r²SCAN run on YxZr1−xB2 (x = 0.75) in P6/mmm, configurationally random alloy finished: V/N = 12 Å³ per atom